Simulation summary

HSE12 predicts that the tetragonal ZnBr2 (110) surface [I-42d, No. 122] (8.2 Å thick) has a calculated band gap of 4.91 eV.
DFT-PBEsol gives V3W3Mo [P-1] (remark: without LO-TO splitting) a highest zone-center phonon frequency of 292 cm-1.
DFT-r2SCAN gives a Pb_Ti center in tetragonal TiAl3N4 [I4/mmm, No. 139] (12.5% Pb-doped) a density of states within about 0.4 eV of the Fermi level of 0.293 states/eV per atom.
DFT-r2SCAN gives a neutral Ga_Ag center (site 2 of 4) in tetragonal Sr2Ag5Ga3 [P-4m2, No. 115] (30-atom supercell, elemental reference states) a formation energy of -0.18 eV.
DFT-r2SCAN predicts that hexagonal NbV2 [P6_3/mmc, No. 194] has a lattice constant a of 5.093 Å and a lattice constant c of 8.051 Å.
DFT-HSE06 gives the tetragonal Li2BaGeO4 (100) surface [I-42m, No. 121] (10.8 Å thick) a calculated band gap of 4.54 eV.
DFT-r2SCAN predicts that the (11-20) surface of LaNbSi3 [P63/mmc] (9.3 Å film) has a density of states within about 0.2 eV of the Fermi level of 0.758 states/eV per atom.
DFT-r2SCAN predicts that the (100) surface of SrNiGeN [P4/nmm] (7.5 Å film) has a work function of 2.93 eV.
HISS gives orthorhombic CsBeF3 [P2_12_12_1, No. 19] a calculated smallest direct gap of 10.07 eV.
DFT-PBEsol gives a Pb_Al center (site 2 of 6) in trigonal AgCu3Al6 [P3m1, No. 156] (site fraction 1/18) a substitution energy of 1.18 eV.
DFT-r2SCAN gives a Cl_Te center in trigonal Y6RhTe2 [P31m, No. 157] (site fraction 1/6) (remark: doubtful: the cells may differ in a second way, such as a distortion that only some of them made, so their differences needn't come from the stated change) a density of states within about 0.4 eV of the Fermi level of 0.880 states/eV per atom.
PBEsol+SOC gives rhombohedral PtNi3 [R-3m, No. 166] a net magnetic moment of 0.56 μB/atom. Measurements on Ni0.75Pt0.25 (alloy) find a saturation moment per atom of 0.44 μB.
DFT (LDA) gives a sheet of ZrSnS2Se2 [Pmn21] (2 layers) an ionization energy of 6.42 eV.
DFT-r2SCAN predicts that monoclinic TaW3SSe7 [Cm, No. 8] (remark: doubtful: it includes the strain energy of another functional's geometry) has a formation energy of -0.71 eV/atom.
DFT-PBEsol predicts that the orthorhombic TlF (010) surface [Pmmn, No. 59] (8.9 Å thick) has an electron affinity of 2.77 eV.
PET-OMAD-S (machine-learned potential) predicts that hexagonal Ba2TlPCl2 [P-6m2, No. 187] has a volume of 33.7 Å³/atom.